{"formula": "Pd4Ag2Au3", "sg": "C2/m, #12", "xc": "r²SCAN", "unscreened plasma energy of free electrons [eV]": 5.68, "least unscreened plasma energy over polarisations [eV]": 5.32, "plasmonic quality −ε1/ε2 at 633 nm": 0.40, "sunlight absorbed by an opaque piece [%]": 36, "daylight through a 10 nm film [%]": 28, "width of hyperbolic range [eV]": 0.00}
{"formula": "MgIr6P4", "sg": "P-6m2", "xc": "r²SCAN", "unscreened plasma energy of free electrons [eV]": 2.75, "least unscreened plasma energy over polarisations [eV]": 2.53, "sunlight absorbed by an opaque piece [%]": 53, "daylight through a 10 nm film [%]": 24, "width of hyperbolic range [eV]": 0.00, "mean interband ε2 from 800 to 2500 nm": 23}
{"formula": "TiFe", "sg": "Pm-3m", "xc": "r²SCAN", "unscreened plasma energy of free electrons [eV]": 3.72, "lowest plasmon [eV]": 10.30, "sunlight absorbed by an opaque piece [%]": 44, "daylight through a 10 nm film [%]": 10, "mean interband ε2 from 800 to 2500 nm": 18}
{"formula": "TbNiAl4", "sg": "Cmcm, #63", "xc": "r²SCAN", "unscreened plasma energy of free electrons [eV]": 4.33, "least unscreened plasma energy over polarisations [eV]": 2.98, "lowest plasmon [eV]": 15.76, "sunlight absorbed by an opaque piece [%]": 39, "daylight through a 10 nm film [%]": 18, "width of hyperbolic range [eV]": 0.00}
{"formula": "Ag5AuZn2", "sg": "Pbam, #55", "xc": "r²SCAN", "unscreened plasma energy of free electrons [eV]": 7.15, "least unscreened plasma energy over polarisations [eV]": 6.97, "plasmonic quality −ε1/ε2 at 633 nm": 3.9, "sunlight absorbed by an opaque piece [%]": 15, "daylight through a 10 nm film [%]": 44, "width of hyperbolic range [eV]": 0.00}
{"formula": "Na2PdP", "sg": "Cmcm, #63", "xc": "r²SCAN", "unscreened plasma energy of free electrons [eV]": 2.68, "least unscreened plasma energy over polarisations [eV]": 1.19, "lowest plasmon [eV]": 1.33, "width of clear window above plasmon [eV]": 0.00, "sunlight absorbed by an opaque piece [%]": 67, "daylight through a 10 nm film [%]": 65}
{"formula": "TaAu3", "sg": "Pmmn, #59", "xc": "r²SCAN", "unscreened plasma energy of free electrons [eV]": 3.29, "least unscreened plasma energy over polarisations [eV]": 2.68, "lowest plasmon [eV]": 12.46, "sunlight absorbed by an opaque piece [%]": 46, "daylight through a 10 nm film [%]": 24, "width of hyperbolic range [eV]": 0.00}
{"formula": "Sc3TaRh4", "sg": "P4/mmm, #123", "xc": "r²SCAN", "unscreened plasma energy of free electrons [eV]": 4.41, "least unscreened plasma energy over polarisations [eV]": 3.95, "lowest plasmon [eV]": 11.43, "plasmonic quality −ε1/ε2 at 633 nm": 0.30, "sunlight absorbed by an opaque piece [%]": 41, "daylight through a 10 nm film [%]": 40}
{"formula": "Zr3GaC2", "sg": "P6_3/mmc, #194", "xc": "r²SCAN", "unscreened plasma energy of free electrons [eV]": 3.70, "least unscreened plasma energy over polarisations [eV]": 1.87, "sunlight absorbed by an opaque piece [%]": 49, "daylight through a 10 nm film [%]": 26, "mean interband ε2 from 800 to 2500 nm": 23}
{"formula": "Tl5Mg3Br12", "sg": "P-62m", "xc": "r²SCAN+rVV10", "unscreened plasma energy of free electrons [eV]": 1.20, "least unscreened plasma energy over polarisations [eV]": 0.86, "lowest plasmon [eV]": 0.71, "interband onset [eV]": 0.84, "width of clear window above plasmon [eV]": 0.13, "sunlight absorbed by an opaque piece [%]": 87}
{"formula": "Ca2MgZn", "sg": "Cmcm, #63", "xc": "r²SCAN", "unscreened plasma energy of free electrons [eV]": 4.19, "least unscreened plasma energy over polarisations [eV]": 3.23, "lowest plasmon [eV]": 10.50, "plasmonic quality −ε1/ε2 at 633 nm": 1.5, "sunlight absorbed by an opaque piece [%]": 25, "daylight through a 10 nm film [%]": 46}
{"formula": "CaY2Zn2", "sg": "Cmcm, #63", "xc": "r²SCAN", "unscreened plasma energy of free electrons [eV]": 2.95, "least unscreened plasma energy over polarisations [eV]": 1.88, "lowest plasmon [eV]": 12.10, "plasmonic quality −ε1/ε2 at 633 nm": 0.12, "sunlight absorbed by an opaque piece [%]": 43, "daylight through a 10 nm film [%]": 31}
{"formula": "DyCo6Ge6", "sg": "P6/mmm", "xc": "r²SCAN", "unscreened plasma energy of free electrons [eV]": 2.16, "lowest plasmon [eV]": 19.13, "sunlight absorbed by an opaque piece [%]": 47, "daylight through a 10 nm film [%]": 26, "mean interband ε2 from 800 to 2500 nm": 43}
{"formula": "Sc4Ga3Sn", "sg": "Pmm2, #25", "xc": "r²SCAN", "unscreened plasma energy of free electrons [eV]": 3.11, "least unscreened plasma energy over polarisations [eV]": 2.55, "lowest plasmon [eV]": 14.09, "sunlight absorbed by an opaque piece [%]": 50, "daylight through a 10 nm film [%]": 33, "width of hyperbolic range [eV]": 0.00}
{"formula": "ThCr2Si2-type SmCo2P2", "xc": "r²SCAN", "unscreened plasma energy of free electrons [eV]": 3.53, "least unscreened plasma energy over polarisations [eV]": 3.23, "lowest plasmon [eV]": 18.73, "sunlight absorbed by an opaque piece [%]": 49, "daylight through a 10 nm film [%]": 27, "width of hyperbolic range [eV]": 0.00}
{"formula": "TiMoC2", "sg": "R-3m, #166", "xc": "r²SCAN", "unscreened plasma energy of free electrons [eV]": 5.09, "least unscreened plasma energy over polarisations [eV]": 4.26, "lowest plasmon [eV]": 13.33, "sunlight absorbed by an opaque piece [%]": 43, "daylight through a 10 nm film [%]": 32, "width of hyperbolic range [eV]": 0.00}
{"formula": "Y2TiRh4Ge3", "sg": "P-4m2, #115", "xc": "r²SCAN", "unscreened plasma energy of free electrons [eV]": 2.92, "least unscreened plasma energy over polarisations [eV]": 2.05, "lowest plasmon [eV]": 15.28, "sunlight absorbed by an opaque piece [%]": 47, "daylight through a 10 nm film [%]": 25, "width of hyperbolic range [eV]": 0.00}
{"formula": "Y6GeSe3S2", "sg": "C2/m", "xc": "r²SCAN", "unscreened plasma energy of free electrons [eV]": 4.23, "least unscreened plasma energy over polarisations [eV]": 3.69, "lowest plasmon [eV]": 1.93, "width of clear window above plasmon [eV]": 0.00, "sunlight absorbed by an opaque piece [%]": 48, "daylight through a 10 nm film [%]": 66}
{"formula": "ZrNb5C4", "sg": "C2/m", "xc": "r²SCAN", "unscreened plasma energy of free electrons [eV]": 2.98, "least unscreened plasma energy over polarisations [eV]": 2.32, "lowest plasmon [eV]": 22.11, "sunlight absorbed by an opaque piece [%]": 46, "daylight through a 10 nm film [%]": 24, "width of hyperbolic range [eV]": 0.00}
{"formula": "MnPdPt2", "sg": "I4/mmm, #139", "xc": "r²SCAN", "unscreened plasma energy of free electrons [eV]": 4.34, "least unscreened plasma energy over polarisations [eV]": 3.35, "plasmonic quality −ε1/ε2 at 633 nm": 0.27, "sunlight absorbed by an opaque piece [%]": 32, "daylight through a 10 nm film [%]": 15, "width of hyperbolic range [eV]": 0.00}
{"formula": "CaPd2Pt3", "sg": "P6/mmm, #191", "xc": "r²SCAN", "unscreened plasma energy of free electrons [eV]": 4.97, "least unscreened plasma energy over polarisations [eV]": 4.82, "plasmonic quality −ε1/ε2 at 633 nm": 0.56, "sunlight absorbed by an opaque piece [%]": 31, "daylight through a 10 nm film [%]": 23, "width of hyperbolic range [eV]": 0.00}
{"formula": "NiAgSb2", "sg": "P-3m1", "xc": "r²SCAN", "unscreened plasma energy of free electrons [eV]": 5.49, "least unscreened plasma energy over polarisations [eV]": 4.15, "lowest plasmon [eV]": 15.34, "plasmonic quality −ε1/ε2 at 633 nm": 0.38, "sunlight absorbed by an opaque piece [%]": 37, "daylight through a 10 nm film [%]": 22}
{"formula": "Sc4Ag3Au", "sg": "P4/mmm, #123", "xc": "r²SCAN", "unscreened plasma energy of free electrons [eV]": 5.19, "least unscreened plasma energy over polarisations [eV]": 4.99, "lowest plasmon [eV]": 11.12, "plasmonic quality −ε1/ε2 at 633 nm": 0.40, "sunlight absorbed by an opaque piece [%]": 41, "daylight through a 10 nm film [%]": 55}
{"formula": "Pd2PtAu", "sg": "R-3m, #166", "xc": "r²SCAN", "unscreened plasma energy of free electrons [eV]": 6.08, "least unscreened plasma energy over polarisations [eV]": 5.17, "plasmonic quality −ε1/ε2 at 633 nm": 0.74, "sunlight absorbed by an opaque piece [%]": 27, "daylight through a 10 nm film [%]": 21, "width of hyperbolic range [eV]": 0.00}